Calculated properties

| compound | system | method | remark | result |
|---|---|---|---|---|
| the gas-phase insertion VOCl3 + SiH2 → VO(SiH2Cl)Cl2 | - | ωB97M-V//ωB97X-D3(BJ) | this method missed its lab check on activation energies | enthalpy of activation at 298 K (singlet pathway, from separated reactants) -24.9 kJ mol⁻¹ |
| gas-phase reaction HN(CH3)2 + cyclo[OSiH2OSiH2] → CH3N(CH3)SiH2OSiH2OH | second reactant: a molecular model of a siloxane ring of two Si; surface modeled: silica | r2SCAN-D4//ωB97X-D3(BJ) | not checked against measurements | enthalpy of activation at 298 K (singlet pathway, from separated reactants) -2.3 kJ mol⁻¹ |
| gas-phase reaction Mg(EtCp)2 + H2O → Mg(EtCp)(OH) + EtCpH | - | PBE0-D3(BJ) | not checked against measurements; the saddle lies below the separated products; the barrier from the reactants' complex may be much higher | Δ‡H (one step, 298 K, from separated reactants) 9.6 kJ mol⁻¹; S(TS) − ΣS(separated reactants) at 298 K and 1 bar, one step -148 J/(mol K) |
| gas-phase reaction WO2Br2 + H2 → WO2HBr + HBr | - | PBE0-D3(BJ) | not checked against measurements | Δ‡H (one step, 298 K, from separated reactants) 136.5 kJ mol⁻¹; S(TS) − ΣS(separated reactants) at 298 K and 1 bar, one step -108 J/(mol K) |
| the gas-phase abstraction Al(C2H5)3 + CH3 → Al(C2H4)(C2H5)2 + CH4 | - | r2SCAN-D4//ωB97X-D3(BJ) | the same calculation in ωB97M-V missed its lab check on activation energies | enthalpy of the doublet transition state relative to the separated reactants at 298 K 25.1 kJ mol⁻¹ |
| gas-phase reaction Si2H6 + H2O → SiH2(SiH3)(OH) + H2 | - | PBE0-D3(BJ) | not checked against measurements; the barrier from the reactants' complex may be much higher | Δ‡H (one step, 298 K, from separated reactants) 140.3 kJ mol⁻¹; S(TS) − ΣS(separated reactants) at 298 K and 1 bar, one step -130 J/(mol K) |
| gas-phase silylation Ni(CH2CHCH2)Cp + SiH4 → Ni(SiH3)Cp + CH3CHCH2 | - | PW6B95-D3(BJ)//ωB97X-D3(BJ) | not checked against measurements | activation enthalpy at 298 K relative to the separated reactants on the triplet surface 108.5 kJ mol⁻¹ |
| gas-phase reaction IrHBr2 → IrBr + HBr | - | ωB97M-V//PBE0-D3(BJ) | not checked against measurements; the saddle lies below the separated products | enthalpy of activation at 298 K (one step) 133.3 kJ mol⁻¹; G_TS − G_reactants at 298 K and 1 bar, single step 132 kJ mol⁻¹; G_TS − G_reactants at 500 K and 1 bar, single step 131 kJ mol⁻¹; G_TS − G_reactants at 700 K and 1 bar, single step 131 kJ mol⁻¹ |
| the gas-phase reaction Te(iPr)2 + HF → Te(iPr)F + C3H8 | - | PBE0-D3(BJ) | not checked against measurements; the barrier from the reactants' complex may be much higher | Δ‡H (one step, 298 K, from separated reactants) 200.3 kJ mol⁻¹; S(TS) − ΣS(separated reactants) at 298 K and 1 bar, one step -128 J/(mol K) |
| the gas-phase abstraction SiH(CH3)3 + OH → Si(CH3)3 + H2O | - | r2SCAN-D4//ωB97X-D3(BJ) | the same calculation in ωB97M-V missed its lab check on activation energies | enthalpy of the doublet transition state relative to the separated reactants at 298 K -11.7 kJ mol⁻¹ |
| the gas-phase reaction ScEt3 + H2O → ScEt2(OH) + C2H6 | - | CCSD(T)//PBE0-D3(BJ) | not checked against measurements; the reactants first form a complex; the barrier from the reactants' complex may be much higher | Δ‡H (one step, 298 K, from separated reactants) -78.4 kJ mol⁻¹ |
| gas-phase silylation Ru(C2H5)Cp(CO)2 + SiH4 → Ru(SiH3)Cp(CO)2 + C2H6 | - | ωB97M-V//ωB97X-D3(BJ) | not checked against measurements; part of the path wasn't followed, so the barrier may be higher | enthalpy of activation at 298 K (singlet pathway, from separated reactants) 155.8 kJ mol⁻¹ |
| the gas-phase reaction W(NMe2)5 → WH(NMe2)4 + MeN=CH2 | - | ωB97M-V//PBE0-D3(BJ) | not checked against measurements; the saddle lies below the separated products | enthalpy of activation at 298 K (one step) 123.9 kJ mol⁻¹; G_TS − G_reactants at 298 K and 1 bar, single step 123 kJ mol⁻¹; G_TS − G_reactants at 500 K and 1 bar, single step 122 kJ mol⁻¹; G_TS − G_reactants at 700 K and 1 bar, single step 121 kJ mol⁻¹ |
| gas-phase reaction ZrCp(OtBu)3 → ZrCp(OH)(OtBu)2 + Me2C=CH2 | - | ωB97M(2)//PBE0-D3(BJ) | not checked against measurements | enthalpy of activation at 298 K (one step) 249.2 kJ mol⁻¹ |
| gas-phase reaction CoCp(CO) + Si(OH)(CH3)(OSiH3)2 → CoH(OSi(CH3)(OSiH3)2)Cp(CO) | second reactant: a molecular model of a silanol beside a methyl; surface modeled: a low-k organosilicate | ωB97M-V//ωB97X-D3(BJ) | not checked against measurements | enthalpy of activation at 298 K (singlet pathway, from separated reactants) 81.4 kJ mol⁻¹ |
| gas-phase reaction Mo(CH2CHCH2)4 → Mo(CH2CHCH2)2 + CH2CHCH2CH2CHCH2 | - | CCSD(T)//PBE0-D3(BJ) | the same calculation in ωB97M-V missed its lab check on main-group barriers; the saddle lies below the separated products; the products need a change of spin | activation enthalpy at 298 K (one step) 134.7 kJ mol⁻¹ |
| gas-phase reaction Mo(OEt)6 → Mo(OH)(OEt)5 + C2H4 | - | ωB97M(2)//PBE0-D3(BJ) | not checked against measurements | enthalpy of activation at 298 K (one step) 246.6 kJ mol⁻¹ |
| the gas-phase reaction Ru(cymene) + Si(OH)(NH2)3 → RuH(OSi(NH2)3)(cymene) | second reactant: a molecular model of a silanol on nitride; surface modeled: silicon nitride; cymene: p-cymene | r2SCAN-D4//ωB97X-D3(BJ) (ωB97X-V for some structures) | not checked against measurements; another of the model's groups binds in the highest saddle, which may lie too low | activation enthalpy at 298 K relative to the separated reactants on the triplet surface -53.7 kJ mol⁻¹ |
| reaction TiBr4(g) + Si2H6(g) → Ti(SiH3)Br3(g) + SiH3Br(g) | - | PW6B95-D3(BJ)//ωB97X-D3(BJ) | not checked against measurements | enthalpy of activation at 298 K (singlet pathway, from separated reactants) 135.4 kJ mol⁻¹ |
| gas-phase reaction SnMe4 + H2S → SnMe3(SH) + CH4 | - | ωB97M(2)//PBE0-D3(BJ) | not checked against measurements; the barrier from the reactants' complex may be much higher | Δ‡H (one step, 298 K, from separated reactants) 157.0 kJ mol⁻¹ |
| gas-phase reaction GaCl2(NHEt) → GaHCl2 + HN=CHMe | - | CCSD(T)//PBE0-D3(BJ) | not checked against measurements | enthalpy of activation at 298 K (one step) 163.9 kJ mol⁻¹ |
| the gas-phase reaction Hf(N(CH3)2)3Cp → Hf(CH3NCH2)(N(CH3)2)Cp + HN(CH3)2 | - | ωB97M-V//PBE0-D3(BJ) | this method missed its lab check on main-group barriers; the saddle lies below the separated products | activation enthalpy at 298 K (one step) 141.0 kJ mol⁻¹ |
| the gas-phase ligand exchange Ga(CH3)3 + Si2H6 → GaH(CH3)2 + CH3SiH2SiH3 | - | PW6B95-D3(BJ)//ωB97X-D3(BJ) | not checked against measurements | enthalpy of activation at 298 K (singlet pathway, from separated reactants) 103.0 kJ mol⁻¹ |
| gas-phase reaction Hf(NEt2)4 → Hf(NHEt)(NEt2)3 + C2H4 | - | r2SCAN-D4//PBE0-D3(BJ) | not checked against measurements | enthalpy of activation at 298 K (one step) 253.0 kJ mol⁻¹ |
| gas-phase reaction HfCpCl3 + Si(OH)2(OSiH3)2 → Hf(OSi(OH)(OSiH3)2)Cl3 + CpH | second reactant: a molecular model of a geminal silanol; surface modeled: silica | PW6B95-D3(BJ)//ωB97X-D3(BJ) | not checked against measurements; another of the model's groups binds in the highest saddle, which may lie too low; part of the path wasn't followed, so the barrier may be higher | enthalpy of activation at 298 K (singlet pathway, from separated reactants) 38.8 kJ mol⁻¹ |
| gas-phase HCl activation by RhCl3 through oxidative addition to yield RhHCl4 | - | PBE0-D3(BJ)//ωB97X-D3(BJ) | the same calculation in ωB97M-V missed its lab check on activation energies; a ground state's spin is unsure | activation enthalpy at 298 K relative to the separated reactants on the triplet surface 78.0 kJ mol⁻¹ |
| gas-phase reaction AlI3 + HF → AlFI2 + HI | - | CCSD(T)//PBE0-D3(BJ) | not checked against measurements; the reactants first form a complex; the barrier from the reactants' complex may be much higher | Δ‡H (one step, 298 K, from separated reactants) -23.9 kJ mol⁻¹ |
| the gas-phase reaction Hf(NHEt)(NMe2)3 → HfH(NMe2)3 + HN=CHMe | - | PBE0-D3(BJ) | not checked against measurements; the saddle lies below the separated products | enthalpy of activation at 298 K (one step) 163.2 kJ mol⁻¹; Δ‡S (one step, 298 K, 1 bar) -26 J/(mol K) |
| gas-phase ligand exchange between HfCl4 and Si2H6 to form HfHCl3 and SiH3SiH2Cl | - | CCSD(T)//ωB97X-D3(BJ) | not checked against measurements; the saddle lies below the separated products; its basis overbinds saddles with such heavy atoms, so the barrier is probably too low | enthalpy of activation at 298 K (singlet pathway, from separated reactants) 113.4 kJ mol⁻¹ |
| the gas-phase reaction LiCp + H2O → Li(OH) + CpH | - | ωB97M(2)//PBE0-D3(BJ) | not checked against measurements; the saddle lies below the separated products; the barrier from the reactants' complex may be much higher | Δ‡H (one step, 298 K, from separated reactants) 42.5 kJ mol⁻¹ |
| gas-phase ligand exchange between MoO2Cl2 and SiH2Cl2 to form MoH(O)2Cl and SiHCl3 | - | PW6B95-D3(BJ)//ωB97X-D3(BJ) | not checked against measurements | enthalpy of activation at 298 K (singlet pathway, from separated reactants) 95.2 kJ mol⁻¹ |
| gas-phase reaction Pb(OEt)2 → Pb(OH)(OEt) + C2H4 | - | r2SCAN-D4//PBE0-D3(BJ) | not checked against measurements | enthalpy of activation at 298 K (one step) 235.0 kJ mol⁻¹ |